Simulation summary

[GGA-PBEsol] Ni2Pd (Immm), +1% biaxial strain in the (010) plane: density of states N(E) averaged over approximately EF ± 0.2 eV = 1.638 states/eV per atom, spin polarisation near the Fermi level = -80.88 %, largest on-site spin moment = 0.707 μB, E_strain = 1.341 meV per atom, mean in-plane stress σ∥ (positive = tensile) = 1.766 GPa
[GGA-PBEsol] InNa3O2 (Pmmm): density of states N(E) averaged over approximately EF ± 0.2 eV = 0.229 states/eV per atom
[GGA-PBE] Hf2Si3C4Ge (R3m), +3% biaxial strain in the (0001) plane: density of states N(E) averaged over approximately EF ± 0.2 eV = 0.162 states/eV per atom
[PBE+SOC] TiSTe, ultrathin sheet, +2% biaxial strain in its plane (remark: doubtful): density of states N(E) averaged over approximately EF ± 0.2 eV = 0.336 states/eV per atom